According to HSE06-D3//r²SCAN+rVV10, SiMe3Cl adsorbed on GaN(10-10), with one NH2 on each top Ga and one H on each top N (coverage 1.01 per nm², intact) (remark: not checked against measurements) has an adsorption energy (negative if bound) of -0.51 eV. According to rev-vdW-DF2, WCl₅ on N(CH₃)₂-precovered (3.2 nm⁻²) Si-terminated tetragonal WSi₂(112) (1.24 nm² cell) (remark: this method missed its lab check on clean surfaces) has an adsorption energy E_ads (negative = bound) of -1.96 eV and an adsorption energy relative to that on the clean surface (positive = destabilized) of 0.94 eV. According to r2SCAN meta-GGA, an O atom (bonded to 1 In, 1 Ga and 2 Zn at 1.86 to 2.21 Å) in amorphous InGaZnO_x (In/Ga/Zn molar ratio 1/3/6) (defect-free, quenched sample 6) (remark: such values missed their lab check; a learned potential made the glass) has a ¹⁷O C_Q of 1.53 MHz and a quadrupole asymmetry parameter η of 0.47. At the ωB97M-V/C-PCM//B3LYP-D4 level, aqueous-phase rupture of the Si–O linkage by the HF/H₃O⁺ pair in hafnium silicate modeled as the cluster SiF₃-OHf(OH)₃ (3 further explicit waters, etchant at 1 mol/L, its parts already together, an alternative to the lowest path found, associative path) (remark: this method missed its lab check; the metal has fewer neighbors than in many solids, so may react far more easily than its film; the metal may hold too few waters; forms with a further bridge, which can be much lower, were left out) shows a Gibbs free energy of activation ΔG‡ at 25 °C for the greatest climb from the reactants or any previously reached minimum of 42.8 kJ/mol.